Simulation summary

Crystal, Case, Method, Remark, Result
4H-SiC, "molybdenum at an interstitial site, 4H polytype, charge +1, spin 1/2, about C3v symmetry, nucleus: Si with 4 C at 1.86 to 1.89 Å, 4.91 Å from the atom with the most spin, mean of 3 alike", HSE06, the isotropic part lacks core polarization, isotropic HFCC of ²⁹Si -5.42 MHz; anisotropic part b of the silicon-29 hyperfine interaction (where A∥ = a + 2b) -0.36 MHz
fluorinated anatase TiO2(101) at 10.3 F/nm², "reaction Ti* + F* + HCOOH(g) → Ti(HCOO)* + HF(g) at a top Ti atom (originally bonded to 4 O and 2 F), 1.16 nm² cell", ωB97M-V//r2SCAN+rVV10, not checked against measurements, ligand uptake energy (negative = exothermic) 0.41 eV